Simulation summary

A neutral La interstitial in LaN2 (space group I4/mmm) (24-atom cell, La-rich) was studied in HSE06 (remark: doubtful: it includes the strain energy of another functional's geometry), where its formation energy equals 4.44 eV.
A nanosheet of InSiTe3 was studied in HSEsol, where its theoretical widest gap near the Fermi level equals 1.444 eV and its theoretical gap between filled and empty levels equals 1.444 eV.
A Bi-for-Ge substitution (Bi_Ge) in Zn2GeSiN4 (space group I-4, tetragonal) (substitution level 1/4) was studied in HSE06, where its theoretical widest gap near the Fermi level equals 1.368 eV, its theoretical gap between filled and empty levels equals 0.651 eV, its net spin moment of the cell equals 1 μB and its largest spin moment on one atom equals 0.168 μB.
Within PBEsol, the (010) surface plane of InMg2Ca8 (space group Imm2, orthorhombic) (8.8 Å thick film) is found to have a work function of 2.90 eV.
A neutral Fe vacancy (V_Fe) (site 1 of 2) in RhFe3Sb8 (space group P2/m, monoclinic) (24 atoms per supercell) was studied in PBEsol+DMFT, where its largest lasting moment of a d shell in the paramagnet equals 0.562 μB and its largest instantaneous moment of a d shell equals 1.739 μB.
Within HSE06, the (001) surface plane of Cr3V (space group Cmcm, orthorhombic) (6.0 Å thick film) (remark: doubtful: it includes the strain energy of another functional's geometry) is found to have a surface energy of 3.75 J/m².
The (100) surface plane of Au5Hf (space group C2/m, monoclinic) (8.8 Å thick film) was studied in HSE12s, where its work function equals 4.84 eV.
A La-for-Y substitution (La_Y) (next to 1 C, 2 P and 3 S) in Y8CP3S4 (space group R-3m, rhombohedral) (substitution level 1/16) was studied in PBEsol, where its substitution energy equals 0.35 eV.
The (10-10) surface plane of In3NiPd (space group P-3m1, trigonal) (11.5 Å thick film) was studied in HSE06, where its work function equals 4.39 eV.
Within PBEsol+DMFT, a neutral Cr vacancy (V_Cr) in Cr4MnMgSe8 (space group F-43m, cubic) (28 atoms per supercell) is found to have a largest lasting moment of a d shell in the paramagnet of 4.651 μB and a largest instantaneous moment of a d shell of 4.694 μB.
Within PBEsol, Ni2LiP2 (space group I4/mmm, tetragonal) is found to have a density of states within about 0.4 eV of the Fermi level of 0.502 states/eV per atom.
The (101) surface plane of U2O2Te (space group I4/mmm, tetragonal) (11.1 Å thick film) was studied in PBEsol (remark: doubtful), where its work function equals 2.46 eV.
Within PBEsol, a neutral vanadium vacancy (Vac_V) in VNb4TaC3 (space group P1, triclinic) (36 atoms per supercell) is found to have a density of states within about 0.4 eV of the Fermi level of 0.534 states/eV per atom.
Within PBEsol, a (110) film of Ti3RhPt2 (about 8 Å thick ({110} on the underlying tetragonal axes), with Ni for the outermost Pt) is found to have a density of states within about 0.2 eV of the Fermi level of 1.393 states/eV per atom.
Within PBEsol, the (11-20) surface of Ru2IrCo4 (space group R3m) (5.2 Å film) is found to have a theoretical band gap of 0.00 eV.
A neutral Al-on-Zr antisite defect (Al_Zr) in Al6ZrSc2 (space group P6/mmm, hexagonal) (54 atoms per supercell) was studied in BLYP, where its density of states within about 0.4 eV of the Fermi level equals 0.376 states/eV per atom.
Within HSE06, the (100) surface plane of Zr3Ca2O8 (space group C2/m, monoclinic) (5.2 Å thick film) is found to have a theoretical band gap of 4.49 eV.
Within RS-DDH, YGa3Al2N6 (space group P2) is found to have an onset of strong absorption (10 per μm) of 4.770 eV, a reflectance at 589 nm of 15.19 %, a refractive index at 589 nm of 2.278, an extinction coefficient at 589 nm of 0.000, a refractive index at 193 nm of 3.006 and an extinction coefficient at 193 nm of 0.832.
Within r2SCAN+SOC, Pd8SbP2 (space group C2/m, monoclinic) (remark: doubtful: it includes the strain energy of another functional's geometry) is found to have a formation energy of -0.49 eV per atom.
Within r2SCAN, the (311) surface plane of L12-ordered PtFe3 (4.4 Å thick film) is found to have a work function of 4.54 eV.
MnAu2Zn (space group Fm-3m) was studied in r2SCAN, where its lattice constant a equals 6.352 Å, its density equals 13.33 g/cm³, its mean distance to the nearest neighbour equals 2.750 Å and its shortest distance between two atoms equals 2.750 Å.
Within HSE06, a neutral Au vacancy (V_Au) (next to 1 Au, 5 Hf and 4 Rh) in Au3RhHf2 (space group P4mm, tetragonal) (vs. pure elements, 24 atoms/cell) (remark: doubtful: it includes the strain energy of another functional's geometry) is found to have a formation energy of 1.87 eV.
Within EAM (force field), Mo5Ta4 (space group I4/mmm, tetragonal) is found to have a shear modulus (Hill average) of 93.67 GPa, a Young's modulus (Hill average) of 247.7 GPa, an elastic constant C11 of 344.3 GPa, an elastic constant C12 of 180.9 GPa, an elastic constant C13 of 176.6 GPa and an elastic constant C33 of 335.3 GPa.
ZnCu2GeSe4 (space group I-4, tetragonal) was studied in r2SCAN, where its mean electron effective mass equals 0.06 electron masses.